Calculated properties

At the PET-OMAD-S (machine-learned potential) level, BaCaNiO6Sb (space group F-43m) (remark: doubtful: the cell and its end members may not have kept one structure) shows a mixing energy relative to Ba2NiSbO6 and Ca2NiSbO6 in the Fm-3m structure of 18.78 meV/atom.